## BaSrCd4As4 (space group P-3m1), at 0.5 GPa
r²SCAN results
calculated smallest direct gap: 0.682 eV